Task: estimate the harmonic transition-state theory on optB88-vdW//rev-vdW-DF2 result for splitting of chemisorbed SiHI<sub>2</sub> into adsorbed SiI<sub>2</sub> and a hydrogen adatom on Si-terminated MoSi<sub>2</sub>(112) with the tetragonal structure (remark: the same calculation in rev-vdW-DF2 missed its lab check on barriers; a pose with a barely broken bond is lower).
Answer: base-10 logarithm of the per-site reverse rate constant in s⁻¹ at 300 °C and unit coverages 5.3

Task: estimate the harmonic transition-state theory on optB88-vdW//rev-vdW-DF2 result for the reaction MoOCl4* → MoCl4* + O* on Mo(111) (remark: the same calculation in rev-vdW-DF2 missed its lab check on barriers; it probably has a faster way to split; only an estimate, as no saddle converged; a reactant or product has no intact minimum).
Answer: base-10 logarithm of the per-site reverse rate constant in s⁻¹ at 300 °C and unit coverages 7.4

Task: estimate the harmonic transition-state theory on RPBE//rev-vdW-DF2 result for the elementary step CH<sub>3</sub>CH<sub>2</sub>CH<sub>3</sub>* + * → CH<sub>3</sub>CH<sub>2</sub>CH<sub>2</sub>* + H* on C54-TiSi<sub>2</sub>(111) with Si termination.
Answer: base-10 logarithm of the per-site reverse rate constant in s⁻¹ at 300 °C and unit coverages 2.4 and log10 of the reactive sticking coefficient at 300 °C -18.7

Task: estimate the harmonic transition-state theory on optB88-vdW//rev-vdW-DF2 result for the reaction Ir(cyclo[CH2CHCHCHCHCH])(MeCp)* → Ir(MeCp)* + cyclo[CH2CHCHCHCHCH]* on Ir(211) (remark: the same calculation in rev-vdW-DF2 missed its lab check on barriers; an earlier saddle may be higher).
Answer: base-10 logarithm of the per-site reverse rate constant in s⁻¹ at 300 °C and unit coverages 6.0

Q: What does harmonic transition-state theory on rev-vdW-DF2 give for the reaction TaCp(CO)* → Ta(Cp)* + CO* on Si-terminated TaSi2(10-12) (remark: this method missed its lab check on barriers)?
A: The base-10 logarithm of the per-site reverse rate constant in s⁻¹ at 300 °C and unit coverages is 6.8.

Q: What does harmonic transition-state theory on rev-vdW-DF2 give for the reaction TiCl* + H* → Ti* + HCl* on Al-terminated Al3Ti(110) (remark: this method missed its lab check on barriers)?
A: The base-10 logarithm of the per-site reverse rate constant in s⁻¹ at 300 °C and unit coverages is 11.9.

Task: estimate the harmonic transition-state theory on rev-vdW-DF2 result for the reaction Ru(acac)2(CO)2* → Ru(CH3C(O)CHC(CH2)O)(acac)(CO)2* + H* on Ru(0001) precovered with 15.7 Si per nm² (1.59 nm² cell, acac: acetylacetonate) (remark: this method missed its lab check on clean surfaces' barriers; an adsorbed state may be short-lived; the search may have missed a lower arrangement of the layer; the barrier may be too low, as DFT didn't follow the whole path).
Answer: base-10 logarithm of the per-site reverse rate constant in s⁻¹ at 300 °C and unit coverages -10.1

Task: estimate the harmonic transition-state theory on RPBE//rev-vdW-DF2 result for the reaction Mo((CH3)3CN)(NH2)* → Mo((CH3)3CNH)(NH)* on Mo/N-terminated β-Mo2N(001) (remark: a much lower path may exist).
Answer: log10 of the reverse rate constant in s⁻¹ at 300 °C -4.9

Q: What does harmonic transition-state theory on RPBE//rev-vdW-DF2 give for AlHCl<sub>2</sub>(a) → AlHCl(a) + Cl(a) on the Rh(111) facet (remark: a bond is so stretched that an adsorbate may be little more than its pieces)?
A: The base-10 logarithm of the per-site reverse rate constant in s⁻¹ at 300 °C and unit coverages is 10.1.

Q: What does harmonic transition-state theory on optB88-vdW//rev-vdW-DF2 give for the reaction NiCl2* + Al* → AlCl* + NiCl* on Al/Ni-terminated NiAl(110) (remark: the same calculation in rev-vdW-DF2 missed its lab check on barriers; a lower minimum than the products' lies just after the saddle)?
A: The base-10 logarithm of the per-site reverse rate constant in s⁻¹ at 300 °C and unit coverages is 3.3.

Q: What does harmonic transition-state theory on RPBE//rev-vdW-DF2 give for the reaction between Al(C<sub>2</sub>H<sub>5</sub>)<sub>3</sub> and Co(tmeda)Cl<sub>2</sub> giving Al(C<sub>2</sub>H<sub>5</sub>)<sub>3</sub>Cl and Co(tmeda)Cl on the Al/Co-terminated (110) facet of CoAl (all species adsorbed) (tmeda: tetramethylethylenediamine) (remark: only an estimate, as no saddle converged)?
A: The base-10 logarithm of the per-site reverse rate constant in s⁻¹ at 300 °C and unit coverages is -0.7.

Task: estimate the harmonic transition-state theory on rev-vdW-DF2 result for the surface reaction NH<sub>2</sub>_ads + O_ads → NH_ads + OH_ads on Al-terminated RuAl(100) (remark: this method missed its lab check on barriers).
Answer: base-10 logarithm of the per-site reverse rate constant in s⁻¹ at 300 °C and unit coverages 12.8

Task: estimate the harmonic transition-state theory on r²SCAN+rVV10//rev-vdW-DF2 result for the reaction Cu(CH3C(O)CHC(CH2)O)(acac)* → Cu(acac)* + CH3C(O)CHC(CH2)O* on Al-terminated θ-CuAl2(001) (acac: acetylacetonate) (remark: the same calculation in rev-vdW-DF2 missed its lab check on barriers; the surface itself rearranges).
Answer: base-10 logarithm of the per-site reverse rate constant in s⁻¹ at 300 °C and unit coverages 0.4